{"formula": "the reaction SiI3N(C(CH3)(NCH(CH3)2))(CH(CH3)2)* → iPr-amd* + SiI3* on Co/Si-terminated CoSi2(110)", "case": "iPr-amd: N,N'-diisopropylacetamidinate", "xc": "rev-vdW-DF2", "transition-state N–Si bond length for the bond being broken [Å]": 2.93, "magnitude of the TS imaginary frequency with the slab atoms held fixed [cm⁻¹]": 28, "net adsorbate charge at the transition state from Bader analysis [e]": -0.98, "ΔE_ZPE‡ for the forward reaction [eV]": -0.08}